Simulation summary

cubic NbIr3 (Pm-3m), after r2SCAN structural relaxation; DFT-PBEsol; ballistic conductance per area (across the (001) plane): 0.637 ×10¹⁵ S/m²; ballistic conductance per area (across the (110) plane): 0.603 ×10¹⁵ S/m²; ballistic conductance per area (across the (111) plane): 0.618 ×10¹⁵ S/m²
an isolated pair of neutral Cr and Re atoms, lowest electronic state found, the interaction energy over the bare nuclei's repulsion; scalar-relativistic r²SCAN (remark: not checked against measurements); screening function (0.7 Å apart): 0.0182; screening function (0.8 Å apart): 0.0116; screening function (0.9 Å apart): 0.00745